Simulation summary

compound	theory	result
NV⁻ center in 3C-SiC under (−0.3, −0.3, 0)% strain	our DFT code (PBE)	zero-phonon line 1.116 eV; Huang-Rhys factor S 1.06; Stark dipole along z 0.530 D
VV⁰ in 3C-SiC with cap Sn at (+1, 0, 0)% strain	VASP (PBE, k-mesh)	zero-phonon line 0.9218 eV; radiative lifetime 151 ns; Stark dipole along z -1.24 D
hBN with C on B(-1,-1) B(0,0) B(1,0) N(-1,-1) N(1,-1) N(1,0)	ΔSCF with r2SCAN (spin-purified singlet)	zero-phonon line 1.750 eV